Hf$_6$MnZn$_5$ (Immm) was studied in SevenNet-0 (machine-learned potential), where its K$_0$ equals 118 GPa.

Sr$_3$RuC$_4$ (C2/m) was studied in DFT-PBEsol, where its K$_0$ equals 64 GPa.

Within PET-MAD-S 1.6 (machine-learned potential), Ca$_6$Mg$_5$Al (Immm) is found to have a K$_0$ of 27 GPa.

In$_2$Ga$_6$As$_6$BiP (Pm) was studied in PET-OMat-S (machine-learned potential), where its K$_0$ equals 52 GPa.